Calculations on PdSn2 (space group P4/mbm) with r²SCAN yield a mass density of 8.61 g/cm^3, a signed distance to the hull of all other phases (positive above) of 0 meV per atom, an atomisation energy per atom of 3.88 eV atom⁻¹ and a D(EF) of 0.39 per eV per atom.
With r²SCAN, we obtain for a (10-14)-oriented surface of C2ScTi (space group R-3m) (remark: on (10−14), N next to Sc, H to C) an EFS(NH3 dissociation, adjacent fragments, r²SCAN) of -1.18 eV.
Calculations on lead metavanadate (PbV2O6) (space group C2/m) with PBEsol yield an average volume per atom of 15 Å³ per atom.
With r²SCAN, we obtain for the (010) surface of SrCaBiTaO6 (space group P21) a surface energy of 1.0 J/m2.
Calculations on PdCuAl2 (space group Fm-3m) with r²SCAN yield a bulk modulus K of 156 GPa.
Calculations on rhombohedral AlBiO3 with HSE06 yield an average volume per atom of 11 Å³ per atom.
Calculations on a (10-10)-oriented surface of BeCO2Sc2 (space group P63mc) with r²SCAN yield an IP of 4.3 eV.
Calculations on Cd2MgS4Zn (space group I-4) with DD-r²SCANH with spin-orbit coupling yield an offset of the lowest direct gap above the band gap computed with DD-r²SCANH of 0.00 eV.
With r²SCAN, we obtain for InAlO3 (space group C2/c) an average volume per atom of 12 Å³ per atom.
Calculations on alpha-Co2P2O7 (space group P21/c) with r²SCAN+U yield an E_form of -2.1 eV atom⁻¹.
Calculations on BiTaTi (space group P4/nmm) with r²SCAN yield a bulk modulus K of 48 GPa.
With HSE06, we obtain for silicon carbide (SiC) (space group R3m) a calculated Eg of 2.8 eV. Experimentally, SiC (4H, P63mc) has a band gap of 3.26 eV (indirect).
With r²SCAN, we obtain for C2GdKO6 (space group C2/c) a bulk modulus K of 44 GPa.
With r²SCAN, we obtain for As2C3Mo2Ti2 (space group P-3m1) an E_form of -0.5 eV atom⁻¹.
With an optimally tuned hybrid with spin-orbit coupling, we obtain for Mg4O16TeW3 (space group P2) a calculated Eg of 5.5 eV.
With r²SCAN, we obtain for a dilute Cu solute in WMo2C3 (space group P63/mmc) a Cu solution energy E_sol of 0.59 eV, a Cu solution enthalpy at saturation of 0.59 eV, a misfit volume of Cu of -3.6 Å3 and a solution enthalpy difference (at saturation minus from the element) of 0.00 eV.
Calculations on the (0001) surface of VRu3Ir2 (space group P-62m) with r²SCAN yield a surface energy of 2.7 J/m2.
Calculations on a (1 1 1)-oriented surface of AsGePt (space group P213) with r²SCAN yield a surface energy of 0.9 J/m2.
With r²SCAN+U, we obtain for iron oxyfluoride (FeOF) (space group Pnma) a highest magnetic moment on any atom of 3.86 μ_B, a magnetic polarization J of 0.00 T and an energy gain of the FM state over the most stable alternative spin configuration of -222 meV per magnetic atom. When FeOF (tetragonal, P42/mnm) is measured, the ordered moment is 4.8 μB (for Fe, neutron diffraction).
With r²SCAN, we obtain for a (0001)-oriented surface of C2NbSTa2 (space group P63/mmc) a non-dissociative H2O adsorption energy with the r2SCAN functional of -1.48 eV.
With r²SCAN+U, scaled to measurement, we obtain for B2HfMgO6 (space group R-3) an Eem(Mn²⁺) from r²SCAN+U of 1.96 eV.
Calculations on InPtTh (space group P-62m) with r²SCAN yield a bulk modulus K of 124 GPa.
Calculations on Mn5Pd2 (space group Immm) with r²SCAN yield a net spin moment of 0.0 Bohr magnetons per atom.
Calculations on O11P2W2 (space group P21/c) with r²SCAN+U yield a mass density of 5.23 g/cm^3 and a signed distance to the hull of all other phases (positive above) of 39 meV per atom.
With r²SCAN+rVV10, we obtain for Ba2SbSc2Sn (space group P4/nmm) an E_form of -0.8 eV atom⁻¹.
With r²SCAN, we obtain for ThAl2Ge2 (space group P-3m1) an average volume per atom of 22 Å³ per atom.
Calculations on MgHgIn4Se8 (space group P-4) with r²SCAN+rVV10 yield a mass density of 5.50 g/cm^3, a signed distance to the hull of all other phases (positive above) of 6 meV per atom and an atomisation energy per atom of 3.22 eV atom⁻¹.
Calculations on OSnSr3 (space group P63/mmc) with r²SCAN+rVV10 yield an E_form of -1.7 eV atom⁻¹.
Calculations on B3Hf2 (space group Cmcm) with r²SCAN yield a net spin moment of 0.0 Bohr magnetons per atom.
With r²SCAN+rVV10, we obtain for a (1 1 6)-oriented surface of Cd3Mg3Se4Te2 (space group P-4m2) a surface energy of 0.5 J/m2.
Calculations on a (20-25)-oriented surface of Co3MnTa2 (space group R-3m) with r²SCAN yield a work function φ of 4.1 eV.
With a learned potential, on slabs that it relaxed and DFT didn't, we obtain for AlSc12Se16 (space group I-43m) (face: (1 0 0)) a Wulff-averaged surface energy from slabs optimized by a machine learning interatomic potential without DFT relaxation of 0.63 J/m2, a relative area of the predominant {hkl} family on the equilibrium crystal shape (ECS), from MLIP-optimized slabs without DFT reoptimization of 100 %, a flatness of the Wulff polyhedron based on surface slabs relaxed only with a machine-learned force field of 1, an elongation of the Wulff polyhedron based on surface slabs relaxed by a machine-learned force field instead of DFT of 1, an equilibrium morphology sphericity (slabs optimised by ML potential, not by DFT) of 0.81 and an area fraction of {100} facets in the Wulff shape (MLIP-relaxed slabs, no DFT relaxation) of 100 %.